{"compound": "gas-phase dissociative electron attachment e⁻ + Si(OEt)3 → Si(OEt)2⁻ + OEt", "method": "PBE0-D3(BJ)//ωB97X-D3(BJ)", "remark": "not checked against measurements; a structure keeps a stray imaginary mode", "thermochemical threshold at 0 K [eV]": 2.84}
{"compound": "adsorbate-free Cu(111) surface", "system": "ordered monolayer of the sulfonic acid C12H26O3S (R-SO3H → RSO3* + ½ H2, R = dodecyl), 4.55 molecules per square nanometre, with 1 in the computational cell", "method": "BEEF-vdW on rev-vdW-DF2 geometries", "remark": "not checked against measurements", "ΔE_rxn per molecule (vs uncoated surface + gas, negative if favourable) [eV]": -1.40, "work function of the bare surface [eV]": 4.98}
{"compound": "InAs (F-43m) with Te on 6.25% of the As sites (1.1×10²¹ cm⁻³)", "system": "periodic array of neutral dopants, at the undoped r2SCAN+rVV10 lattice, no spin-orbit coupling", "method": "r²SCAN", "remark": "the same calculation in HSE06 missed its lab check; the sampled k-points may miss some valleys", "EF relative to the VB edge [eV]": 1.610, "blue shift of the absorption edge [eV]": 1.602, "electron optical mass [mₑ]": 0.255, "unscreened plasma energy ħω_p [eV]": 2.45}
{"compound": "Se site substituted by OH in free-standing 2D 1T-HfSe2", "method": "rev-vdW-DF2", "remark": "depends on the cell's size; not checked against measurements", "formation energy when neutral (from O2 gas, H2 gas and solid Se) [eV]": -2.10}
{"compound": "Al", "space_group": "Fm-3m", "system": "in tension along [221], other stresses relaxed", "method": "r²SCAN", "elastic strain energy per atom under a tensile strain of 1% [meV/atom]": 0.6, "elastic strain energy per atom under a tensile strain of 2.5% [meV/atom]": 3.4, "elastic strain energy per atom under a tensile strain of 5% [meV/atom]": 12.7, "elastic strain energy per atom under a tensile strain of 7.5% [meV/atom]": 26.3, "elastic strain energy per atom under a tensile strain of 10% [meV/atom]": 42.6, "elastic strain energy per atom under a tensile strain of 12.5% [meV/atom]": 59.6}
{"compound": "In–N bond cleavage in In(OH)2(H2O)-NHIn(OH)2(H2O) (a cluster model of InN) by HF in aqueous solution", "system": "plus 3 explicit H2O, etchant conc. 1 M, route beginning with attachment of the incoming group to the metal", "method": "LC-ωPBE-D3(BJ)/SMD//B3LYP-D4", "remark": "this method missed its lab check; includes the metal's uptake of water; the metal may hold too few waters; forms with a further bridge, which can be much lower, were left out", "free energy of the pre-reaction complex with respect to the isolated reactants at 25 °C [kJ/mol]": -51.0, "relative Gibbs energy of TS1 (In-F formation, 25 °C, separated reactants taken as zero) [kJ/mol]": -33.0, "Gibbs free energy of the intermediate (bond intact, new non-water ligand on the metal) relative to the separated reactants at 25 °C [kJ/mol]": -60.4, "free-energy change from the separated reactants to the second transition state (In–N bond scission accompanied by hydrogen transfer) at 25 °C [kJ/mol]": 19.2, "relative Gibbs energy of the post-reaction complex (25 °C, separated reactants as zero) [kJ/mol]": -58.1}
{"compound": "amorphous SiO2 surface with an OH density of 4.1 nm⁻²", "system": "reaction [C4H7O2]* + Ru(tmm)(CO)3 → [C4H7O2]Ru(tmm)(CO)2* + CO (Ru(tmm)(CO)3 = tricarbonyl(trimethylenemethane)ruthenium) at a full inhibitor layer of butanoic acid (bound by nPrCOOH + OH* → C4H7O2* + H2O; 3.4 per nm²), in-plane cell area 1.45 nm², pressure of the gas 10 Pa", "method": "transition-state theory on r²SCAN+rVV10", "remark": "not checked against measurements; an unconfirmed saddle; one patch of a glass that a learned potential made; the slab has a lower form; with estimated vibrations", "log10 of the prefactor of the reaction from the adsorbed state in s⁻¹ at 250 °C": 11.9, "decadic logarithm of the rate coefficient in s⁻¹ for reaction out of the adsorbed state at 250 °C": -7.3}
{"compound": "beta-Si3N4", "space_group": "P63/m", "system": "Mg on Si's site next to a vacancy of N, charge -2, spin 1/2, on the N site with 3 Si at a mean 1.73 Å, about Cs symmetry, nucleus: N with 3 Si at 1.72 to 1.77 Å, 3.59 Å from the atom with the most spin, mean of 2 alike", "method": "r²SCAN on HSE06 geometries", "¹⁴N quadrupole coupling constant e²qQ/h [MHz]": -2.23, "Voronoi spin population of the atom [electrons]": 0.016}